Computed values

1. AgNiCoF₆ (space group Cccm, #66): r2SCAN+U formation energy per atom -1.96 eV/atom
2. TaO2F (space group Cmcm): r2SCAN+rVV10 formation energy per atom -3.21 eV/atom
3. BaSi3P2S4 (space group P21): r2SCAN+rVV10 formation energy per atom -0.92 eV/atom
4. Na₂Mn₃F₁₂ (space group P312, #149): r2SCAN+U formation energy per atom -2.78 eV/atom
5. TlAcSe₂ (space group I4₁/amd, #141): r2SCANh formation energy per atom -1.68 eV/atom
6. CsTeO₂F (space group Cm, #8): r2SCANh formation energy per atom -1.74 eV/atom
7. Pb₂As₂O₇ (space group C2, #5): r²SCAN formation energy per atom -1.39 eV/atom
8. Li4Fe3AlO8 (space group R-3m): r2SCAN+U formation energy per atom -2.19 eV/atom